Computed values

We ran r2SCAN meta-GGA on SiC: 4H-SiC with 2 C added, structure f4bc42 and found that its energy relative to the initial configuration is -5.18 eV.
When HfO2: polar orthorhombic HfO2 with 1 La, 1 O and 1 Ta added, and 2 Hf removed, in charge state −2, structure fc5a81 is calculated with PBEsol, the energy relative to the initial configuration is 0.48 eV.
When Si: the Si(001) surface with 3 O and 2 Si added, structure ab8391 is calculated with PBEsol, the energy relative to the initial configuration is -2.73 eV.
When SiO2: α-quartz with 1 N, 2 Na and 2 H added, and 1 O removed, in charge state +1, structure e2c9d9 is calculated with r2SCAN meta-GGA, the energy relative to the initial configuration is -2.84 eV.
When In2O3: In2O3 with 1 N and 2 H added, in charge state −1, structure 8e8e2e is calculated with PBEsol, the energy relative to the initial configuration is -3.23 eV.
We ran PBEsol on GaN: the GaN(10−10) surface with 1 Mg and 1 O added, structure 4d61fc and found that its energy relative to the initial configuration is 0.57 eV.